Computed values

GLLB-SC predicts that HfO6Pb2Zr [No. 160] (-0.8% uniaxial strain along [0001]) has a CBM effective mass of 0.40 mₑ.
GGA-PBE gives Br6K2PbSn [No. 123] (on the lattice of K2PbSnI6) a CBM effective mass of 0.29 mₑ.
GGA-PBEsol predicts that C4Si3Sn [No. 25] has a CBM effective mass of 0.29 mₑ.
GGA-PBEsol gives monoclinic O3RbTa (+3.6% uniaxial strain along [010], other dimensions held) (remark: doubtful) a CBM effective mass of 2.70 mₑ.